Simulation summary

r2SCAN meta-GGA gives a (10-11)-oriented NaHfS2 surface [P6_3/mmc, No. 194] a surface energy of 0.7 J/m².
r2SCAN+rVV10 predicts that a (310)-oriented Ca2MgTe3 surface [Cmc2_1, No. 36] has a surface energy of 0.6 J/m².
r2SCAN+rVV10 gives a (130)-oriented Pt3CuAg5 surface [Cmcm, No. 63] a surface energy of 1.5 J/m².
r2SCAN meta-GGA predicts that a (101)-oriented Ba2Y3Ge4 surface [Pnma, No. 62] has a surface energy of 0.8 J/m².
r2SCAN meta-GGA gives a (151)-oriented ZrSn2 surface [Cmcm, No. 63] a surface energy of 1.0 J/m².
r2SCAN meta-GGA gives a (110)-oriented CuAu3 surface [I-43m, No. 217] a surface energy of 1.1 J/m².
DFT (PBEsol) predicts that a (001)-oriented TiTa6CrP8 surface [Cmm2, No. 35] (NSP calculation) has a surface energy of 2.1 J/m².
r2SCAN+U predicts that a (10-2)-oriented β-molybdenum trioxide surface has a surface energy of 0.3 J/m².
r2SCAN meta-GGA gives a (22-1)-oriented TaW2Mo surface [P1, No. 1] a surface energy of 3.3 J/m².
r2SCAN meta-GGA predicts that a (10-11)-oriented LaNi6Ge4 surface [P-6m2, No. 187] (NSP calculation) has a surface energy of 1.4 J/m².
r2SCAN+rVV10 gives a (102)-oriented Ba3Pd(PF6)8 surface [Amm2, No. 38] (remark: may be polar) a surface energy of 0.2 J/m².
r2SCAN+D4 predicts that a (11-21)-oriented GaTeBr surface [P3m1, No. 156] has a surface energy of 0.3 J/m².
r2SCAN+rVV10 predicts that a (20-3)-oriented C3AsN3F8 surface [C2/c, No. 15] (remark: perhaps lowered by a distortion) has a surface energy of 0.1 J/m².
r2SCAN+rVV10 gives a (131)-oriented Rb7Ce4GdS12 surface [P2/m, No. 10] a surface energy of 0.4 J/m².
r2SCAN meta-GGA predicts that a (110)-oriented RhSnCl5 surface [P2_12_12_1, No. 19] has a surface energy of 0.0 J/m².
r2SCAN meta-GGA gives a (310)-oriented Sr2Cu2Al surface [Immm, No. 71] a surface energy of 0.7 J/m².
r2SCAN meta-GGA predicts that a (100)-oriented CaYAl surface [P6_3/mmc, No. 194] has a surface energy of 0.9 J/m².
r2SCAN meta-GGA predicts that a (10-12)-oriented LiNiGe surface [P6_3/mmc, No. 194] (NSP calculation) has a surface energy of 0.8 J/m².
r2SCAN meta-GGA gives a (001)-oriented NaY3N3 surface [P4/mmm, No. 123] a surface energy of 0.3 J/m².
r2SCAN meta-GGA gives a (100)-oriented Nb2Fe2CoSi surface [Cmcm, No. 63] a surface energy of 2.6 J/m².
r2SCAN meta-GGA predicts that a (114)-oriented TiAl2Ge surface [I4/mmm, No. 139] has a surface energy of 1.3 J/m².
DFT (PBEsol) predicts that a (106)-oriented Sc6HfZr2 surface [Amm2, No. 38] has a surface energy of 1.5 J/m².
r2SCAN meta-GGA predicts that a (132)-oriented KCuTiSe2S surface [Cmcm, No. 63] has a surface energy of 0.3 J/m².
r2SCAN+U gives a (0001)-oriented MgMnTeO6 surface [P312, No. 149] a surface energy of 0.9 J/m².